Computed values

r2SCAN gives Ir1 O1 Sc3 [Cmcm, #63] a modulus of rigidity of 55 GPa and a modulus of elasticity of 146 GPa. r2SCAN gives O6 Sc1 Y3 [R-3, #148] a modulus of rigidity of 68 GPa and a modulus of elasticity of 179 GPa. r2SCAN gives the L10 NiPt(201) surface [P4/mmm, #123] a work function of 4.76 eV. r²SCAN+rVV10 predicts that Br1 Mo1 Te4 [P-1, #2] has a volume of 30.5 Å3/atom. optB86b-vdW predicts that alpha-germanium selenide [Pnma, #62] has a heat of formation of -0.25 eV atom⁻¹. Measurements on GeSe (Pnma) find a formation enthalpy of -50.3 kJ/mol (298.15 K, fluorine combustion calorimetry). r2SCAN predicts that Ag6 Cd5 Sr3 [Immm, #71] has a highest Γ-point phonon frequency without LO–TO splitting of 151 1/cm, a frequency of the lowest-lying optical mode of 37 1/cm and a frequency of Sr vibrating in phase with its periodic images of 99 1/cm. r²SCAN+U gives Cu3 O4 Sr1 [Pm-3n, #223] a compression modulus of 153 GPa. r²SCAN+rVV10 gives the Cd1 Cs1 Gd1 Te3(010) surface [Cmcm, #63] a valence band maximum below the vacuum level of 3.00 eV. r2SCAN predicts that the A15 niobium-germanium(110) surface [Pm-3n, #223] has a surface energy of 2.05 J/m². Boltzmann equation in the hybrid HSE06, with Mg's mass set to 141 gives Mg3TeO6 (magnesium orthotellurate) [R-3, #148] (temperature: 300, mass of: Mg, mass: 141.0) a direction-averaged lattice thermal conductivity κ_lat at room temperature from the HSE06 phonon BTE with one element's atomic mass altered of 5.66 W m-1 K-1, a largest principal value of the HSE06 BTE lattice thermal conductivity tensor at room temperature after mass substitution on one element of 5.86 W m-1 K-1, a lattice thermal conductivity along the least conductive direction at room temperature (BTE, HSE06, atomic mass of one element changed) of 5.26 W m-1 K-1, a HSE06 BTE anisotropy factor of κ_lat (max/min over directions) at room temperature with the mass of one atomic species changed of 1.11, a HSE06-BTE mean phonon thermal conductivity κph at room temperature with no isotope disorder and the mass of one element substituted of 5.75 W m-1 K-1 and an average phonon linewidth-to-frequency ratio at room temperature from the HSE06 Boltzmann transport equation with the mass of one element altered of 2.56 %. r2SCAN predicts that Zr2Nb2Rh [I4/mmm] has a heat of formation of -0.36 eV atom⁻¹. r2SCAN gives the Sm1 Zn2(011) surface [Imma, #74] a surface energy of 0.96 J/m². r²SCAN+rVV10 gives Bi1 Lu1 O3 [R3c, #161] a heat of formation of -2.59 eV atom⁻¹. r2SCAN predicts that ZnAs (zinc monoarsenide) [Pbca, #61] has a phonon thermal conductivity κph in the direction where it is highest, from the Boltzmann equation with r2SCAN at room temperature of 3.54 W m-1 K-1. r2SCAN predicts that Y3RuO7 [C2221] has a volume of 12.9 Å3/atom. Boltzmann equation in r²SCAN predicts that Aurivillius-phase strontium bismuth tantalate [Cmc2_1, #36] has a coherence fraction κC/(κP + κC) at room temperature from r2SCAN BTE calculations of 44.00 %, a ratio of κL in the most conductive direction to that in the least conductive at room temperature (Boltzmann transport, r²SCAN) of 2.42, a minimum principal component of κph(300 K) from the BTE at the r²SCAN level of 0.86 W m-1 K-1, a r2SCAN BTE mode-averaged phonon linewidth normalized by frequency at room temperature of 5.30 % and a r2SCAN direction-averaged lattice thermal conductivity κL at room temperature of 1.67 W m-1 K-1. r2SCAN predicts that Pd5 Sb1 Sc1 [P4/mmm, #123] has a volume of 17.1 Å3/atom. r²SCAN+D4 gives the 3R-gallium selenide(0001) surface a surface energy of 0.12 J/m². r2SCAN gives Ba1 Cu1 S3 Y1 [Cmcm, #63] a modulus of rigidity of 31 GPa and a modulus of elasticity of 79 GPa. r2SCAN gives As2 Rb2 Si1 [Ibam, #72] a phononic thermal conductivity κph parallel to the crystallographic a axis at room temperature from the BTE at the r2SCAN level of 0.80 W m-1 K-1, a lattice contribution to the thermal conductivity along b at room temperature (Boltzmann transport, r2SCAN meta-GGA) of 0.66 W m-1 K-1, a c-axis lattice thermal conductivity at room temperature from the Boltzmann transport equation with r2SCAN of 2.44 W m-1 K-1, a phonon MFP at 50% of cumulative κL at room temperature from the Boltzmann transport equation with r2SCAN of 16.0 nm, an isotopically pure average lattice thermal conductivity at room temperature (r2SCAN, BTE) of 1.31 W m-1 K-1 and a r2SCAN BTE 4ph share of heat-carrying phonon scattering at room temperature of 10.4 %. r²SCAN+rVV10 predicts that Ni1 Pd1 Te1 [Pnma, #62] has a compression modulus of 137 GPa. r²SCAN+U predicts that Ag1 Co1 O4 P1 [P-1, #2] has a modulus of rigidity of 34 GPa and a modulus of elasticity of 91 GPa. r2SCAN gives Ti3Mn2Cd [P4/mmm] a net magnetization of 0.00 Bohr magnetons per atom. perturbation theory (r²SCAN) predicts that stannite-type copper zinc germanium sulfide (temperature: 300, bands: hse06, carriers: electrons, doping: 19) has an ε∞ used in AMSET of 8.1.